{"formula": "magnesium nickel oxide (Mg₇NiO₈)", "sg": "#123", "case": "(100) surface, outermost layer Mg₄O₄, subsurface Mg₃NiO₄ and, on the other side, outermost layer Mg₃NiO₄, subsurface Mg₄O₄", "xc": "r2SCAN+U", "average surface energy [J m-2]": 1.10, "E − E_VBM of occupied surface states [eV]": 0.27, "unoccupied surface-state depth (Ec − Ess) [eV]": 0.55, "isotropic part of the mean tensile surface stress [N/m]": 3.4}